First-principles data

Formula; Symmetry; Method; Magnetic moment per atom [μB per atom]
HAs₃O₈; P1, #1; r2SCAN+D4; 0.00
RbSc₁₃Hf₆S₃₂; P2/m, #10; r2SCAN+rVV10; 0.00